{"formula": "InAl3Zn4La4", "sg": "Pm", "xc": "WC", "remark": "doubtful: it includes the strain energy of another functional's geometry", "formation energy [eV per atom]": -0.4}
{"formula": "Ti3TaW4", "sg": "Cmm2", "xc": "optB88-vdW", "remark": "doubtful: it includes the strain energy of another functional's geometry", "formation energy [eV per atom]": 0.0}